First-principles data

HSE06 ΔSCF on r2SCAN+rVV10 geometries predicts that a surface N atom (bonded to 2 H, and to O of the adsorbate; donating an H bond to N; 0.6 Å above the adsorbate-free surface's top heavy atom) beside reacted O3 (split into H2NO (with NH2 from the slab, with no bond to the surface) and O2 (on Si)) on β-Si3N4(10-10) with 4.5 NH2 and 4.5 NH per nm² (coverage 0.76 per nm²) (remark: its lab check passed, but had no case like this; other products may be lower; less sure, as electrons probably drifted into a level that the hole pulls down) has a core-level N 1s binding energy (from the vacuum level of the adsorbate-free surface, calibrated to one measured line) of 405.24 eV and a core-level N 1s binding-energy shift (relative to the substrate's own line) of 3.84 eV. PBEsol ΔSCF on r2SCAN+rVV10 geometries gives an N atom (in C4H12N, which has no bond to the surface; bonded to 2 H and 2 C; donating 2 H bonds to O) of reacted HNEt2 (turned into C4H12N (with H from the slab, with no bond to the surface)) on (0001) surface of α-quartz (SiO2) with 9.7 geminal silanol groups per nm² (coverage 0.70 per nm²) (remark: its lab check passed, but had no case like this; other products may be lower) a core-level N 1s binding energy (from the vacuum level of the adsorbate-free surface, calibrated to one measured line) of 406.70 eV. PBEsol ΔSCF on r2SCAN+rVV10 geometries predicts that a surface N atom (bonded to 5 Ti, and to Si of the adsorbate; 0.3 Å above the adsorbate-free surface's top heavy atom) beside intact adsorbed SiMe2Cl2 on pristine TiN (100) facet (coverage 0.86 per nm²) (remark: its lab check passed, but had no case like this; partly dissociated, with a bond stretched by over 18%; at best metastable, as a reacted form is lower) has a core-level N 1s binding energy (from the Fermi level, calibrated to one measured line) of 397.70 eV and a core-level N 1s binding-energy shift (relative to the substrate's own line) of 0.26 eV.